compound; symmetry; theory; result
orthorhombic Ag-Al compound Ag₃Al₅; Cmm2; r2SCAN; intrinsic resistivity at 300 K 7.7 uOhm cm
rhombohedral cesium rhodium selenide (CsRhSe₂); R3̄m; r2SCAN; ΔE_f -0.82 eV/atom